{"compound": "monoclinic HfO2", "space_group": "P21/c", "system": "interstitial Ru, net spin 2 μB at charge +2 and 1 μB at charge +1", "method": "HISS", "remark": "the spin is unsure; the host also self-traps holes; such values missed their lab check", "classical (Franck-Condon) emission energy for radiative hole capture at charge +1 [eV]": 2.39, "vertical excitation energy from the VBM to the defect level, initial charge state +2 [eV]": 4.26}